Simulation summary

According to r2SCAN with HSE06 band edges, crystalline W$_{3}$AlN$_{4}$/Al$_{2}$O$_{3}$, interfacial oxygen 2 nm⁻² (remark: a learned potential made the glass; doubtful) has a hole injection barrier of 3.382 eV.
At the r2SCAN+rVV10 with HSE06 band edges level, the TaRu (101)/Ba$_{2}$ZrO$_{4}$ (001) interface (remark: this method failed a lab check: a barrier's change between two metals on one substrate) shows an electron injection barrier of 0.26 eV and a hole injection barrier of 4.35 eV.